Computed values

V9NiO15 (P-1) | r2SCAN+U | Ni 3d electron count per atom (filled states): 8.2 | occupied Ni 3d band centre relative to E_F: -3.98 eV | V 3d electron count per atom (filled states): 3.1 | occupied V 3d band centre relative to E_F: -2.93 eV | O 2p electron count per atom (filled states): 5.0 | occupied O 2p band centre relative to E_F: -4.89 eV
Au5Zr (C2/m) | DFT (r2SCAN) | Zr 4d electron count per atom (filled states): 3.1 | occupied Zr 4d band centre relative to E_F: -3.11 eV | Au 5d electron count per atom (filled states): 9.7 | occupied Au 5d band centre relative to E_F: -4.65 eV
Pt6Pd2V (C2/m) | DFT (r2SCAN) | V 3d electron count per atom (filled states): 3.7 | occupied V 3d band centre relative to E_F: -2.29 eV | Pd 4d electron count per atom (filled states): 9.2 | occupied Pd 4d band centre relative to E_F: -3.06 eV | Pt 5d electron count per atom (filled states): 8.9 | occupied Pt 5d band centre relative to E_F: -3.50 eV
Ba2Rh5Si4 (Fmmm) | DFT (r2SCAN) | Ba 5p electron count per atom (filled states): 6.0 | occupied Ba 5p band centre relative to E_F: -13.50 eV | Rh 4d electron count per atom (filled states): 8.5 | occupied Rh 4d band centre relative to E_F: -3.12 eV | Si 3p electron count per atom (filled states): 2.8 | occupied Si 3p band centre relative to E_F: -3.85 eV
Ga2Ir2Y (I4/mmm) | DFT (r2SCAN) | Ga 4p electron count per atom (filled states): 2.4 | occupied Ga 4p band centre relative to E_F: -3.37 eV
TiNbIn (C2/m) | DFT (r2SCAN) | In 5p electron count per atom (filled states): 2.3 | occupied In 5p band centre relative to E_F: -2.71 eV
SnTl3Rb3O8 (R-3m) | DFT (r2SCAN) | Sn 5s electron count per atom (filled states): 0.7 | occupied Sn 5s band center relative to the valence band maximum: -5.63 eV | Sn 5p electron count per atom (filled states): 0.9 | occupied Sn 5p band center relative to the valence band maximum: -3.00 eV | O 2p electron count per atom (filled states): 5.0 | occupied O 2p band center relative to the valence band maximum: -1.69 eV
Sc4CO2N (I4/mmm) | DFT (r2SCAN) | N 2p electron count per atom (filled states): 4.3 | occupied N 2p band centre relative to E_F: -4.05 eV
Gd3NpO4Br4 (Amm2) | r2SCAN+rVV10 | Gd 5d electron count per atom (filled states): 1.2 | occupied Gd 5d band center relative to the valence band maximum: -5.11 eV | Gd 4f electron count per atom (filled states): 7.1 | occupied Gd 4f band center relative to the valence band maximum: -5.36 eV | Np 6d electron count per atom (filled states): 1.3 | occupied Np 6d band center relative to the valence band maximum: -5.12 eV
Fr2As2P (Fmmm) | r2SCAN+rVV10 | As 4s electron count per atom (filled states): 1.7 | occupied As 4s band center relative to the valence band maximum: -10.73 eV | As 4p electron count per atom (filled states): 3.7 | occupied As 4p band center relative to the valence band maximum: -2.93 eV | P 3p electron count per atom (filled states): 3.8 | occupied P 3p band center relative to the valence band maximum: -2.98 eV
PuSc2Rb3S6 (C2/m) | r2SCAN+rVV10 | S 3p electron count per atom (filled states): 4.9 | occupied S 3p band center relative to the valence band maximum: -2.88 eV
Zr3NiPt2ZnAl2 (Amm2) | DFT (r2SCAN) | Zn 3d electron count per atom (filled states): 9.9 | occupied Zn 3d band centre relative to E_F: -7.21 eV | Al 3p electron count per atom (filled states): 2.5 | occupied Al 3p band centre relative to E_F: -3.09 eV
YCuS2 (Pnma) | DFT (r2SCAN) | Y 4d electron count per atom (filled states): 1.8 | Cu 3d electron count per atom (filled states): 9.7 | occupied Cu 3d band center relative to the valence band maximum: -1.80 eV | S 3p electron count per atom (filled states): 4.9 | occupied S 3p band center relative to the valence band maximum: -3.22 eV
Ni5LaGe2 (Immm) | DFT (r2SCAN) | Ge 4s electron count per atom (filled states): 1.4 | occupied Ge 4s band centre relative to E_F: -9.54 eV | Ge 4p electron count per atom (filled states): 3.1 | occupied Ge 4p band centre relative to E_F: -3.93 eV
V2SnSrO8 (P-3m1) | DFT (r2SCAN) | Sn 5s electron count per atom (filled states): 0.5 | occupied Sn 5s band center relative to the valence band maximum: -6.65 eV | Sn 5p electron count per atom (filled states): 0.8 | occupied Sn 5p band center relative to the valence band maximum: -4.23 eV | V 3d electron count per atom (filled states): 2.9 | occupied V 3d band center relative to the valence band maximum: -2.94 eV
UCs2F6 (Immm) | r2SCAN+U | F 2p electron count per atom (filled states): 5.6 | occupied F 2p band center relative to the valence band maximum: -4.46 eV
NiFe(PO4)2 (P21/m) | r2SCAN+U | Ni 3d electron count per atom (filled states): 8.0 | occupied Ni 3d band center relative to the valence band maximum: -3.24 eV | Fe 3d electron count per atom (filled states): 5.6 | occupied Fe 3d band center relative to the valence band maximum: -5.79 eV | P 3p electron count per atom (filled states): 1.0 | occupied P 3p band center relative to the valence band maximum: -5.19 eV
Bi3Rh2La (Pmc21) | DFT (r2SCAN) | Bi 6s electron count per atom (filled states): 1.8 | occupied Bi 6s band centre relative to E_F: -11.04 eV | Bi 6p electron count per atom (filled states): 3.1 | occupied Bi 6p band centre relative to E_F: -3.10 eV
Pd3IrLa2Ge4 (P-4m2) | DFT (r2SCAN) | Pd 4d electron count per atom (filled states): 9.2 | occupied Pd 4d band centre relative to E_F: -3.81 eV | Ge 4s electron count per atom (filled states): 1.4 | occupied Ge 4s band centre relative to E_F: -8.98 eV | Ge 4p electron count per atom (filled states): 2.8 | occupied Ge 4p band centre relative to E_F: -3.41 eV
SnZn2PtSr (Imm2) | DFT (r2SCAN) | Pt 5d electron count per atom (filled states): 9.3 | occupied Pt 5d band centre relative to E_F: -3.23 eV | Zn 3d electron count per atom (filled states): 10 | occupied Zn 3d band centre relative to E_F: -7.40 eV | Sn 5s electron count per atom (filled states): 1.7 | occupied Sn 5s band centre relative to E_F: -7.60 eV
Sr3Ac2UP6 (C2/m) | r2SCAN+rVV10 | P 3p electron count per atom (filled states): 4.1 | occupied P 3p band center relative to the valence band maximum: -1.23 eV
HfPd2Sb (P4/mmm) | DFT (r2SCAN) | Sb 5p electron count per atom (filled states): 3.4 | occupied Sb 5p band centre relative to E_F: -3.88 eV
Mn3Mg2O7 (P-1) | r2SCAN+U | Mn 3d electron count per atom (filled states): 4.9 | occupied Mn 3d band center relative to the valence band maximum: -4.34 eV | O 2p electron count per atom (filled states): 5.2 | occupied O 2p band center relative to the valence band maximum: -3.96 eV
NpAlAcO6 (P312) | r2SCAN+U | Al 3p electron count per atom (filled states): 0.6 | occupied Al 3p band center relative to the valence band maximum: -3.84 eV | Ac 6d electron count per atom (filled states): 0.9 | occupied Ac 6d band center relative to the valence band maximum: -2.84 eV | Ac 5f electron count per atom (filled states): 0.4 | occupied Ac 5f band center relative to the valence band maximum: -2.14 eV
BiSb2Te4 (R-3m) | r2SCAN+rVV10 | Bi 6s electron count per atom (filled states): 2.0 | occupied Bi 6s band centre relative to E_F: -11.50 eV | Bi 6p electron count per atom (filled states): 2.8 | occupied Bi 6p band centre relative to E_F: -3.97 eV | Sb 5s electron count per atom (filled states): 1.9 | occupied Sb 5s band centre relative to E_F: -9.50 eV
Sn5Ce2 (Cmmm) | DFT (r2SCAN) | Ce 5d electron count per atom (filled states): 2.4 | occupied Ce 5d band centre relative to E_F: -2.63 eV | Ce 4f electron count per atom (filled states): 1.2 | occupied Ce 4f band centre relative to E_F: -0.42 eV | Sn 5s electron count per atom (filled states): 1.5 | occupied Sn 5s band centre relative to E_F: -7.06 eV
Pd2Fe (P-3m1) | DFT (r2SCAN) | Fe 3d electron count per atom (filled states): 6.5 | occupied Fe 3d band centre relative to E_F: -3.45 eV | Pd 4d electron count per atom (filled states): 9.3 | occupied Pd 4d band centre relative to E_F: -3.06 eV
stibiocolumbite (NbSbO4) | DFT (r2SCAN) | O 2p electron count per atom (filled states): 4.9 | occupied O 2p band center relative to the valence band maximum: -2.96 eV
La2Ir4InAs3 (P-4m2) | DFT (r2SCAN) | La 5d electron count per atom (filled states): 2.2 | occupied La 5d band centre relative to E_F: -3.01 eV | La 4f electron count per atom (filled states): 0.2 | occupied La 4f band centre relative to E_F: -2.01 eV | Ir 5d electron count per atom (filled states): 8.0 | occupied Ir 5d band centre relative to E_F: -3.00 eV
W2YSi2 (I4/mmm) | DFT (r2SCAN) | Y 4d electron count per atom (filled states): 2.2 | occupied Y 4d band centre relative to E_F: -3.07 eV | W 5d electron count per atom (filled states): 5.1 | occupied W 5d band centre relative to E_F: -3.13 eV | Si 3p electron count per atom (filled states): 3.0 | occupied Si 3p band centre relative to E_F: -4.12 eV
Pt5PdRh4 (P4/mmm) | DFT (r2SCAN) | Rh 4d electron count per atom (filled states): 8.2 | occupied Rh 4d band centre relative to E_F: -2.86 eV | Pd 4d electron count per atom (filled states): 9.2 | occupied Pd 4d band centre relative to E_F: -2.78 eV | Pt 5d electron count per atom (filled states): 8.9 | occupied Pt 5d band centre relative to E_F: -3.68 eV
ScCe2Rb2S6 (C2/m) | r2SCAN+rVV10 | Rb 4p electron count per atom (filled states): 6.0 | occupied Rb 4p band centre relative to E_F: -11.15 eV | Ce 5d electron count per atom (filled states): 2.0 | Ce 4f electron count per atom (filled states): 1.1 | occupied Ce 4f band centre relative to E_F: -0.92 eV | Sc 3d electron count per atom (filled states): 1.5